We ran PBE+D3(BJ) on NbPt3S6Se2 [#10] ((100) in-plane biaxial strain of -2%) and found that its longest distance from Nb to its first shell of neighbours is 2.479 Å and its strain normal to the (100) plane is 2.650 %.
We ran DFT-r2SCAN on KNaTa2S6 [#123] and found that its formation energy is -1.12 eV per atom.
When SnIn2Te4 [#166] is calculated with DFT (LDA), the formation energy is -0.28 eV per atom.
When WC-type MoN [#187] is calculated with r²SCAN+rVV10, the density of states at the Fermi level is 0.520 states/eV per atom and the mean Fermi velocity is 6.631 10⁵ m/s.
When Fe3PtPdNi [#38] (-1.6% strain applied along the [100] axis) is calculated with DFT-PBE, the density of states within about 0.4 eV of the Fermi level is 0.765 states/eV per atom, the spin polarisation near the Fermi level is -49.02 %, the largest spin moment on one atom is 2.894 μB, the energy relative to the unstrained cell is 2.822 meV/atom and the uniaxial stress, positive in tension is -4.305 GPa.
We ran DFT-PBEsol on CaCdAsBr [#187] and found that its density is 4.267 g/cm³, its mean distance to the nearest neighbour is 2.759 Å, its lattice constant a is 4.779 Å, its lattice constant c is 6.048 Å and its mean distance from the Br site to its 5 nearest neighbours is 2.865 Å.
When MoSSe [#187] ((0001) in-plane biaxial strain of -2.25%) is calculated with DFT (LDA), the energy relative to the unstrained cell is 16.26 meV/atom and the mean in-plane stress, positive in tension is -6.487 GPa.
We ran DFT-PBEsol on RuIr [P-3m1] and found that its resistivity times mean free path, ρλ (in the basal plane) is 4.902 10⁻¹⁶ Ω m² and its resistivity times mean free path, ρλ (along c) is 5.805 10⁻¹⁶ Ω m².
We ran DFT (LDA) on GaAlNP [#156] (-3% biaxial strain in (10-10), no Poisson relaxation) and found that its energy relative to the unstrained cell is 25.44 meV/atom and its mean in-plane stress, positive in tension is -9.545 GPa.
When Hf2SSe3 [P3m1] (+1% biaxial strain in the (0001) plane) is calculated with PBE+D3(BJ), the energy relative to the unstrained cell is 2.043 meV/atom and the mean in-plane stress, positive in tension is 1.431 GPa.
We ran DFT-r2SCAN on β-SiBr4 and found that its calculated band gap is 4.50 eV.
We ran PBE+D3(BJ) on a sheet of Sb2SeTe2 (+1.5% biaxial strain in its plane) (remark: doubtful) and found that its electron affinity is 4.28 eV.
We ran DFT (LDA) on TiSiO4 [#216] (remark: without LO-TO splitting) and found that its highest zone-center phonon is 1093 cm⁻¹.
We ran DFT-r2SCAN on HfCoNi2Si4 [Pm] (at 20 GPa) and found that its density of states within about 0.2 eV of the Fermi level is 0.383 states/eV per atom.
We ran DFT-PBEsol on NbTiMoN3 [#38] and found that its density of states within about 0.2 eV of the Fermi level is 0.126 states/eV per atom.
When InGaAl4Sb6 [#156] ((0001) in-plane biaxial strain of +1.6%) is calculated with r²SCAN+D3(BJ), the calculated band gap is 0.38 eV.